LDA gives the (11-20) surface of Ca2AgAuAs2 [P-6m2, hexagonal] (4.4 Å thin film) (remark: doubtful: it includes the strain energy of another functional's geometry) a surface energy σ of 1.09 J/m^2.
HSE predicts that the (1 1 0) surface of W5RuPt4 [P4/mmm, tetragonal] (7.7 Å thin film) (remark: doubtful: it includes the strain energy of another functional's geometry) has a surface energy σ of 3.05 J/m^2.
SOGGA gives the (1 0 0) surface of Ba3Pt7Ga2 [C2/m, monoclinic] (9.2 Å thin film) (remark: doubtful: it includes the strain energy of another functional's geometry) a surface energy σ of 1.25 J/m^2.
r2SCAN+D3(BJ) gives the (1 0 0) surface of In3Al2PAs4 [Imm2, orthorhombic] (6.2 Å thin film) a surface energy σ of 0.88 J/m^2.
HSE predicts that the (010) surface of Sc2Fe2CSn2 [C2/m] (6.7 Å film) (remark: doubtful: it includes the strain energy of another functional's geometry) has a surface energy σ of 1.57 J/m^2.
PET-OMat-S (machine-learned potential) gives the (1 0 1) surface of Co5Si [P4/mmm, tetragonal] (9.9 Å thin film) a surface energy σ of 2.26 J/m^2.
r2SCAN+D3(BJ) predicts that the (100) surface of V5Sn [Cmmm] (8.7 Å film) has a surface energy σ of 2.79 J/m^2.
SevenNet-0 (machine-learned potential) gives the (1 1 1) surface of Rb2ZrBr6 [Fm-3m, cubic] (12.3 Å thin film) a surface energy σ of 0.02 J/m^2.